Simulation summary

At the DD-r2SCANH level, As1 F1 O1 [Cc, monoclinic] shows a calculated minimum vertical band gap of 7.518 eV.
According to GGA-PBEsol, Al3 As2 B1 P2 [Cmm2, orthorhombic] has a calculated minimum vertical band gap of 0.775 eV.
According to HSE, orthorhombic FeS$_2$ (under uniaxial strain of +2.4% in the [010] direction) has a calculated minimum vertical band gap of 2.907 eV.
At the vdW-DF level, HgMg2S3 [P3m1] shows a calculated minimum vertical band gap of 1.287 eV.
According to r²SCAN, Be1 C1 P2 [I$\bar{4}$2d, tetragonal] has a calculated minimum vertical band gap of 1.152 eV.
At the HSE level, S3 Sr1 [P$\bar{4}$2$_1$m, tetragonal] shows a calculated minimum vertical band gap of 2.645 eV, a G$_H$ of 24.12 GPa, a Young's modulus E in the Hill approximation of 60.21 GPa, a C11 of 71.08 GPa, a C12 of 42.07 GPa and a C13 of 16.56 GPa.
At the DFT-LDA level, YGe2TaO8 [I-4m2] (+1.5% uniaxial strain along [001]) shows a calculated minimum vertical band gap of 3.422 eV.
According to GGA-PBEsol, Hg1 S4 Se2 Zn5 [P3m1, trigonal] has a calculated minimum vertical band gap of 0.769 eV.